Crystal, Symmetry, System, Method, Remark, Result
gas-phase dissociation ZrF4(thf) → ZrF4 + THF, -, thf: tetrahydrofuran, ωB97M-V//ωB97X-D3(BJ), not checked against measurements, energy required to break the bond at T = 0 K 1.01 eV
vacuum-separated HfO₂ (1̄01) slab containing 8 cation layers and constructed from the monoclinic structure (space group P21/c), -, 4 H₂O adsorbed on each surface per 35 Å² cell, one-shot HSE06 on r²SCAN+rVV10 orbitals and geometries, not checked against measurements, excess energy over the bulk monoclinic (P21/c) polymorph and free H₂O molecules at 0 K -103.6 meV per cation
gaseous tris(cyclopentadienyl)lanthanum (LaCp3), -, "C atom (bonded to H, 2 C and La; one of 15 alike), isolated molecule", r²SCAN ΔSCF on r²SCAN+rVV10 geometries, "its lab check passed, but lacked some of these elements", "C 1s ionization potential (IP, relative to vacuum, aligned to one experimental line) 289.61 eV; C 1s binding energy shift relative to C bonded to 4 H in gas-phase CH₄ -1.23 eV; C 1s XPS shift due to initial-state effects, relative to C with 4 bonded H neighbors in CH₄ vapor 0.46 eV; screening contribution to the C 1s binding energy shift with respect to C bound to 4 H atoms in gaseous CH₄ -1.69 eV"
ZnCl adsorbed on Co(0001), -, -, rev-vdW-DF2, this method missed its lab check, "E_form (ref. Zn(s), HCl(g), H₂(g)) -1.48 eV"
polar orthorhombic (Pca21) Hf₀.₅Zr₀.₅O₂ with Ga on 6.25% of the cation sites and Ta on 6.25% of the cation sites, -, "unstressed, disorder represented by a single Hf₁₄Zr₁₄Ga₂Ta₂O₆₄ quasirandom cell", r²SCAN+rVV10, -, "⟨ε^S⟩, static relative permittivity 23.7; static dielectric constant for E ∥ a (long axis), clamped cell 20.0; static dielectric constant along b at fixed strain 25.9; clamped static relative permittivity along the polar axis c 25.2"
the gas-phase dissociative ionization e⁻ + FeH2(CO) → FeH(CO)⁺ + H + 2 e⁻, -, -, r²SCAN-D4//ωB97X-D3(BJ), not checked against measurements; a ground state's spin is unsure, thermochemical threshold at 0 K 9.92 eV
an O vacancy near the interface of monoclinic ZrO2(001) on amorphous SiO2, -, "0.6 Å into the amorphous SiO2 from interface 1, at a site bonded to 1 Si + 1 Zr", DFT-HSE06, one site in one model, "net spin moment of the cell at charge -2 0.00 Bohr magnetons; shortest Si-Zr distance across the vacancy in charge state -2 2.83 Å; Hirshfeld spin on the main spin-bearing atom, Zr, q = -2 0.29 Bohr magnetons"
anatase TiO2 with 1 Mg for Ti and 2 F for O in 8 formula units, -, "lowest arrangement found, stress-free, space group Cm", DFT (LDA), not checked against measurements, computed energy gap 1.99 eV
amorphous InGaZnO4 (cooled at 270 K/ps), -, "12 O atoms (those within 4 Å of the defect) at an O vacancy (charge +2; the missing O was bonded to 2 In, 1 Ga and 1 Zn; nearest metals In at 2.3 Å, Zn at 2.5 Å, In at 3.0 Å, Ga at 3.3 Å and Ga at 3.4 Å)", DFT-r2SCAN, "not checked against measurements; a learned potential made the glass; includes a lasting rearrangement of the glass; without the cell's charged background, about 0.2 eV higher per unit of positive charge", initial-state contribution to the mean oxygen 1s binding-energy shift from the same atoms in the absence of the defect 0.11 eV
inward diffusion of O at the Al/Ir-terminated IrAl(110) surface, -, "the most weakly bound atom of an adsorbed layer of 5.9 O atoms/nm² (3 per cell), with the others left on the surface, from its most stable site on the surface to that up to 2.15 Å deep", rev-vdW-DF2, "not checked against measurements; rough, as the saddle is mainly a motion of other atoms; the saddle leads to a state with another adatom moved", pre-exp. factor (300 °C) 6.1e+12 s⁻¹
Hf, P63/mmc, "inclusion of four cubically stacked layers on (0001), both faces together", DFT-r2SCAN, not checked against measurements, fault energy per unit area 665 mJ/m²; unrelaxed fault energy 693 mJ/m²
cubic Ta, Im3̄m, "(112)[1̄1̄1] shear at a constant hydrostatic pressure of 8 GPa, other stress components relaxed, stress and strain relative to the hydrostatic state", DFT-r2SCAN, past the first instability in r2SCAN, minimum acoustic wave modulus ρv_min² (17.5% shear strain) 8.5 GPa
"O vacancy whose neighbors include 2 N in place of 2 O, near the interface of a-HfO₂ on a-InGaZn₄O₇", -, "0.2 Å deep in a-HfO₂, measured from interface 1", HISS, one site in one model; the glass itself may hold the carrier; the defect moves or rebonds away from this site; the same calculation in HSE06 missed its lab check, "ε(+4/+1) − E_VBM, a-InGaZn₄O₇ 2.95 eV; ε(+1/0) − E_VBM, a-InGaZn₄O₇ 3.19 eV"
"CF4 adsorbed on Si0.5Ge0.5(100)-(2×1), with one H on each dimer atom", -, "coverage 0.82 per nm², intact", r²SCAN+rVV10, one random arrangement of the alloy, "adsorbate charge state from Bader charge analysis (net charge, electron gain negative) -0.04 e; E_vac(after adsorption) − E_vac(before adsorption) -0.02 eV"
boron at the symmetric [1̄11] tilt boundary Σ7 (321) of bcc molybdenum, -, number of solute atoms per unit GB area = 1.08 nm⁻², DFT-PBEsol, the same calculation in r2SCAN missed its lab check, "segregation energy at the most favorable segregation site, referenced to the lowest-energy bulk Mo site (negative means segregation is favorable) -2.86 eV"
one Ta atom on free-standing monolayer 1H-WS2 with two neighbouring S vacancies in the upper face, -, -, rev-vdW-DF2 on r²SCAN+rVV10 geometries, the same calculation in r2SCAN+rVV10 missed its lab check, "Eb at the lowest-energy site, relative to the free atom (positive = bound) 6.64 eV; energy of the lowest-energy site referenced to the adatom on the pristine sheet -4.40 eV"
rutile TiO₂ supercell (16 formula units) containing 1 interstitial H plus 1 Y substituting for Ti, -, "most stable configuration found, fully relaxed cell, P1 symmetry, parent rutile axes a ≤ b, monodomain response at 0 K and fixed strain", DFT (LDA), "the same calculation in r2SCAN+rVV10 missed its lab check; the rutile cell can't hold a distortion that may lower it; the cell is polar, so this may be a frozen ferroelectric's response; undoped rutile TiO2 comes out much too soft", orientationally averaged static dielectric constant 186; εa(0) 137; static dielectric constant along b 169; static relative permittivity along the c axis 253
elementary step CH₃CH* → CH₃* + CH* on Si-terminated IrSi(011) (b < a < c setting), -, -, r²SCAN+rVV10//rev-vdW-DF2, not checked against measurements, ΔEr (each adsorbed species calculated separately) 0.36 eV
"hydrolytic scission of the Si–N linkage of Si(NH₂)₂(OH)-NHSiH₃, a molecular model of silicon nitride, facilitated by F⁻ in aqueous medium", -, "extra explicit waters: 3, etchant: 1 M, mechanism: associative", PBE0-D3(BJ)/SMD//B3LYP-D4, "this method missed its lab check; in ωB97M-V/SMD it lies below a neighboring minimum, so is no barrier from that side", ΔG(separated reactants → H-transfer TS3) at 25 °C 47.8 kJ/mol; Gibbs free energy of the fourth transition state (H transfer) relative to the separated reactants at 25 °C 47.4 kJ/mol
gas-phase dissociative ionization e⁻ + SiMe3I → SiMe2I + CH3⁺ + 2 e⁻, -, -, r²SCAN-D4//ωB97X-D3(BJ), not checked against measurements, thermochemical threshold at 0 K 13.70 eV
"dried amorphous SiO2, with strained, exposed Si and 1.4 free OH per nm²", -, "S atom (bonded to 2 H, and to Si of the surface) of intact adsorbed H2S, coverage 0.69 per nm²", r²SCAN+rVV10, "one small patch, and a learned potential made the glass; the surface is metastable, as it has a lower form", internuclear distance of the sulfur-hydrogen bond 1.34 Å; S–Si bond length to the surface 2.41 Å; height above the topmost non-hydrogen atom of the adsorbate-free surface 0.7 Å
hydrogenated amorphous silicon carbonitride (SiCN:H) with 39% H (modelled as Si36N22C28H54), -, "one CO2 molecule, at one cell's bottleneck, in a ring of 13 Si, 10 C and 3 N atoms, centred 1.98 Å from the nearest atom of the undisturbed glass, closest contact O to H 2.27 Å", PBE0-D3(BJ) on r²SCAN+rVV10 geometries, "not checked against measurements; the glass is a bond-switching model; for the intact gas, which may also react with the glass", "gas permeation barrier, taken as the maximum insertion energy along the easiest path through the glass with respect to the free gas 0.22 eV; Ea for diffusion (highest transition state on the easiest route through the glass vs. the most stable site) 0.65 eV"
Si in place of one Mo atom 1.2 Å below the Si-terminated hexagonal MoSi2(10-11) surface, -, Si relaxes off the site, r²SCAN+rVV10 on rescaled rev-vdW-DF2 geometries, the same calculation in rev-vdW-DF2 missed its lab check on pure metals, E_f(Si_Mo) with respect to solid Si and Mo 2.50 eV; energy change on moving the impurity to this site from an equivalent site 4.6 Å below the surface -2.07 eV
"plasma-free, thermal ALD of MnP-type RhSi on its own Si-terminated (011) face (indexed with b < a < c), dosing [RhCl(PF₃)₂]2 before SiH₄", -, "doses: 10 Pa for 2 s then 100 Pa for 10 s, with 5 s purges", a mean-field microkinetic model on rev-vdW-DF2 (worse than guessing on published processes), "this model missed its lab check; growth from the precursor alone may be false; some by-products' volatility is assumed; saturation is unsure, as dense layers rebuild the surface; the film may be impure; a dose's limit may be the assumed depth at some temperatures", "onset temperature of the ALD window in a scan from 50 to 400 °C 350 °C; ALD process window, max. temperature (50–400 °C scanned) 350 °C"